Simulation summary

We ran GGA-PBEsol on tetragonal Sr3Ru2O7 (uniaxially strained by -3.6% along [001], zero transverse strain) and found that its density of states within about 0.4 eV of the Fermi level is 0.433 states/eV per atom, its spin polarisation near the Fermi level is -15.63 %, its largest spin moment on one atom is 1.230 μB, its energy relative to the unstrained cell is 15.54 meV/atom and its uniaxial stress, positive in tension is -11.37 GPa.

We ran GGA-PBEsol on rhombohedral CdPbSSe [No. 160] (ε_biax = -2% in the (10-10) plane) and found that its volume is 23.4 Å³ per atom.

When tetragonal Ca6PBiCl6 [No. 123] is calculated with PET-OMAD-S (machine-learned potential) (remark: without LO-TO splitting), the highest zone-center phonon frequency is 323 cm⁻¹.

We ran PBE+D3(BJ) on hexagonal AlB5Sb6 [No. 187] and found that its formation energy is 0.97 eV per atom.

We ran GGA-PBE on HfCoGa5 [P4/mmm] (+1% biaxial strain in the (001) plane, other dimensions held) and found that its density of states within about 0.2 eV of the Fermi level is 0.383 states/eV per atom, its energy relative to the unstrained cell is 2.339 meV/atom and its mean in-plane stress, positive in tension is 2.326 GPa.

We ran LDA+SOC on rhombohedral ordered Ga0.5Al0.5 [No. 166] (ε_biax = -3% in the (0001) plane) (remark: doubtful) and found that its mean Fermi velocity is 14.14 10⁵ m/s.

We ran DFT-LDA on SiCl3 [C2/m] and found that its lowest optical phonon at the zone centre (negative if imaginary) is 33.02 cm⁻¹.

When B2 CuPd is calculated with GGA-PBE, the mean Fermi velocity is 3.727 10⁵ m/s, the shear modulus (Hill average) is 44.41 GPa, the Young's modulus (Hill average) is 121.4 GPa, the elastic constant C11 is 171.7 GPa, the elastic constant C12 is 142.5 GPa and the elastic constant C44 is 89.53 GPa.

We ran GFN1-xTB (tight binding) on trigonal ordered In0.5Ga0.5N [No. 156] (-0.75% uniaxial deformation along [1-100]) and found that its volume is 14.9 Å³ per atom.

We ran r2SCAN meta-GGA on orthorhombic YSc2In2N5 [No. 71] (ε_biax = +1.6% in the (001) plane) and found that its volume is 12.9 Å³ per atom.

We ran PET-OMat-S (machine-learned potential) on trigonal ordered ZnS0.5Se0.5 [No. 156] (P = 1 GPa) and found that its volume is 21.6 Å³ per atom.

We ran SCAN on trigonal Ge5Si [No. 164] (ε_biax = -3% in the (0001) plane) and found that its energy relative to the unstrained cell is 26.79 meV/atom and its mean in-plane stress, positive in tension is -6.914 GPa.

When a nanosheet of ZnGeSe2 is calculated with GGA-PBEsol (remark: doubtful), the electron affinity is 5.27 eV.

When hexagonal Ta2NiP2 [No. 194] is calculated with GGA-PBE, the lattice constant a is 3.640 Å and the lattice constant c is 12.69 Å.

We ran GGA-PBEsol on tetragonal ordered Zr0.5Hf0.5O2 [No. 123] and found that its density is 8.637 g/cm³, its mean distance to the nearest neighbour is 2.180 Å, its lattice constant a is 3.566 Å, its lattice constant c is 5.044 Å and its mean distance from the Hf site to its 8 nearest neighbours is 2.178 Å.

When orthorhombic BaTiO3 [No. 63] (P = 4 GPa) is calculated with SevenNet-0 (machine-learned potential), the bulk modulus is 154 GPa. Experiment gives BaTiO3 (P4mm) at ambient pressure a bulk modulus of 162 GPa.